Simulation summary

ordered Hf0.25Zr0.75N(100) [Imm2], film thickness 7.9 Å | r²SCAN | avg. NN distance rNN 2.165 Å | slab thickness d between the centres of the outermost atoms 6.264 Å | shortest nearest-neighbor distance 2.062 Å
B11 CuTi(100), film thickness 4.7 Å | GGA-PBE | avg. NN distance rNN 2.586 Å | slab thickness d between the centres of the outermost atoms 2.981 Å | shortest nearest-neighbor distance 2.548 Å
sinoite (N2OSi2), (110) surface, film thickness 18.8 Å | GGA-PBEsol | avg. NN distance rNN 1.663 Å | slab thickness d between the centres of the outermost atoms 17.23 Å | shortest nearest-neighbor distance 1.608 Å
CdCl2-type I2Ni, nanosheet, thickness 1 layer | PBE+D3(BJ) (remark: not the ground state) | avg. NN distance rNN 2.717 Å | z_max − z_min of the atomic positions 3.033 Å | lattice parameter a 3.904 Å
C3Hf2Zr(10-10) [P-3m1], film thickness 8.6 Å | GGA-PBE | avg. NN distance rNN 2.196 Å | slab thickness d between the centres of the outermost atoms 7.186 Å | shortest nearest-neighbor distance 2.128 Å
InGaPSb [P3m1], (11-20) surface, 4.2 Å film | GGA-PBEsol | avg. NN distance rNN 2.431 Å | slab thickness d between the centres of the outermost atoms 3.215 Å | shortest nearest-neighbor distance 2.296 Å
Cd2Br3Cl, sheet | r²SCAN | avg. NN distance rNN 2.742 Å | z_max − z_min of the atomic positions 3.174 Å | lattice parameter a 7.939 Å | mean separation ⟨d⟩ between bromine and its 3 closest neighbors 2.788 Å
ordered HgS0.6Se0.4(11-20) [R3m], film thickness 6.4 Å | GGA-PBEsol | avg. NN distance rNN 2.513 Å | slab thickness d between the centres of the outermost atoms 4.761 Å | shortest nearest-neighbor distance 2.410 Å
AlSb(110) [F-43m], film thickness 10.9 Å | r²SCAN | avg. NN distance rNN 2.661 Å | slab thickness d between the centres of the outermost atoms 9.246 Å | shortest nearest-neighbor distance 2.639 Å
WC-type NNb(11-20) [P-6m2], film thickness 10.3 Å | GGA-PBE | avg. NN distance rNN 2.171 Å | slab thickness d between the centres of the outermost atoms 8.688 Å | shortest nearest-neighbor distance 2.058 Å
In [I4/mmm], (101) surface, 8.1 Å film | GGA-PBEsol | avg. NN distance rNN 3.254 Å | slab thickness d between the centres of the outermost atoms 5.305 Å
hR6-CaSi2(11-20), film thickness 9.7 Å | GGA-PBE | avg. NN distance rNN 2.553 Å | slab thickness d between the centres of the outermost atoms 8.241 Å | shortest nearest-neighbor distance 2.283 Å